Simulation summary

InGaZnO₄ (P2/m, #10), Al–vacancy complex (Al_Ga–Vac_Zn), ordered alloy by DFT-HSE06 (remark: the host may rearrange around Al_Ga–v_Zn(+1); a lower state of Al_Ga–v_Zn(+1) may be missing; Al_Ga–v_Zn can rearrange into a lower defect; the host may rearrange around v_Zn(+1); a lower state of v_Zn(+1) may be missing) => binding energy Eb (isolated defects minus complex) for Fermi level at the valence band maximum 0.04 eV
alpha-quartz SiO₂ (P3₂21, #154), F–F complex (Fᵢ–Fᵢ) by DFT-HSE06 (remark: the host may rearrange around F_i–F_i(0); F_i can rearrange into a lower defect) => binding energy Eb (isolated defects minus complex) for neutral defects 2.23 eV
Si-I, P–Si complex (P_Si–Siᵢ) by DFT-HSE06 (remark: P_Si–Si_i(0) has rearranged away from the named sites) => binding energy Eb (isolated defects minus complex) for (P_Si–Siᵢ)⁰ formed from P_Si⁺ + Siᵢ⁻ 1.29 eV
wurtzite ZnO, Cu–H complex (Cu_Zn–Hᵢ) by DFT-HSE06 => binding energy Eb (isolated defects minus complex) for (Cu_Zn–Hᵢ)⁺ formed from Cu_Zn⁰ + Hᵢ⁺ 0.46 eV, binding energy Eb (isolated defects minus complex) for (Cu_Zn–Hᵢ)⁰ formed from Cu_Zn⁰ + Hᵢ⁺ + e⁻ 1.29 eV
ordered Hf₀.₅Zr₀.₅O₂ (Pc, #7), Al–Si complex (Al_Zr–Si_Hf), ordered alloy by DFT-HSE06 (remark: the host may rearrange around Al_Zr–Si_Hf(+2); the host may rearrange around Al_Zr(+1)) => binding energy Eb (isolated defects minus complex) for (Al_Zr–Si_Hf)²⁺ formed from Al_Zr⁺ + Si_Hf⁺ 0.77 eV
baddeleyite-type HfO₂, La–Mg complex (La_Hf–Mg_Hf) by DFT-r2SCAN (remark: the host may rearrange around La_Hf–Mg_Hf(0)) => binding energy Eb (isolated defects minus complex) for (La_Hf–Mg_Hf)⁰ formed from La_Hf⁰ + Mg_Hf⁰ 1.13 eV
wurtzite GaN (P6₃mc, #186), F–Sn complex (F_N–Sn_Ga) by DFT-HSE06 => binding energy Eb (isolated defects minus complex) for (F_N–Sn_Ga)³⁺ formed from F_N²⁺ + Sn_Ga⁺ -1.39 eV, binding energy Eb (isolated defects minus complex) for (F_N–Sn_Ga)⁺ formed from F_N⁰ + Sn_Ga⁺ 1.49 eV
rutile GeO2 (P42/mnm), N on O's site next to interstitial H by DFT-HSE06 => binding energy Eb (isolated defects minus complex) for (N_O–Hᵢ)⁺ formed from N_O⁰ + Hᵢ⁺ 0.08 eV, binding energy Eb (isolated defects minus complex) for (N_O–Hᵢ)⁰ formed from N_O⁻ + Hᵢ⁺ 1.93 eV
corundum (Al₂O₃), Mg–Y complex (Mg_Al–Y_Al) by DFT-HSE06 => binding energy Eb (isolated defects minus complex) for Fermi level at the valence band maximum 0.22 eV, binding energy Eb (isolated defects minus complex) for Fermi level in the middle of the gap 0.02 eV, binding energy Eb (isolated defects minus complex) for Fermi level at the conduction band minimum 0.02 eV, binding energy Eb (isolated defects minus complex) for neutral defects 0.42 eV
wurtzite AlN (P63mc), C on N's site next to Si on Al's site by DFT-r2SCAN => binding energy Eb (isolated defects minus complex) for (C_N–Si_Al)²⁺ formed from C_N⁺ + Si_Al⁺ -0.12 eV, binding energy Eb (isolated defects minus complex) for (C_N–Si_Al)⁺ formed from C_N⁰ + Si_Al⁺ 0.52 eV, binding energy Eb (isolated defects minus complex) for (C_N–Si_Al)⁰ formed from C_N⁻ + Si_Al⁺ 1.26 eV
monoclinic ZrO₂, C–Ge complex (C_O–Ge_Zr) by DFT-r2SCAN (remark: the host may rearrange around C_O(+4)) => binding energy Eb (isolated defects minus complex) for (C_O–Ge_Zr)⁴⁺ formed from C_O⁴⁺ + Ge_Zr⁰ 2.18 eV
hexagonal La2O3 (P-3m1), Al on La's site next to N on O's site by DFT-HSE06 (remark: the host may rearrange around Al_La–N_O(+7); Al_La–N_O(+7) may not be converged; the host may rearrange around N_O(+7); N_O(+7) may not be converged) => binding energy Eb (isolated defects minus complex) for (Al_La–N_O)⁷⁺ formed from Al_La⁰ + N_O⁷⁺ 1.68 eV
zinc-blende GaAs (F4̄3m, #216), In–N complex (In_Ga–N_As) by DFT-r2SCAN => binding energy Eb (isolated defects minus complex) for (In_Ga–N_As)⁰ formed from In_Ga⁰ + N_As⁰ 0.30 eV
cubic In₂O₃, vacancy–H complex (Vac_In–Hᵢ) by PBE0 (remark: the host may rearrange around v_In–H_i(+2); the host may rearrange around v_In(+1)) => binding energy Eb (isolated defects minus complex) for (Vac_In–Hᵢ)²⁺ formed from Vac_In⁺ + Hᵢ⁺ 1.03 eV
β-Si₃N₄ (P6₃/m, #176), Si–vacancy complex (Si_N–Vac_N) by DFT-HSE06 => binding energy Eb (isolated defects minus complex) for Fermi level at the valence band maximum -1.18 eV, binding energy Eb (isolated defects minus complex) for Fermi level in the middle of the gap 2.22 eV, binding energy Eb (isolated defects minus complex) for Fermi level at the conduction band minimum 0.79 eV, binding energy Eb (isolated defects minus complex) for neutral defects 3.01 eV
2H-WS2 (P63/mmc), C on S's site next to Mo on W's site by DFT-HSE06 => binding energy Eb (isolated defects minus complex) for (C_S–Mo_W)⁰ formed from C_S⁰ + Mo_W⁰ -0.02 eV, binding energy Eb (isolated defects minus complex) for (C_S–Mo_W)⁻ formed from C_S⁻ + Mo_W⁰ -0.04 eV, binding energy Eb (isolated defects minus complex) for (C_S–Mo_W)²⁻ formed from C_S²⁻ + Mo_W⁰ -0.07 eV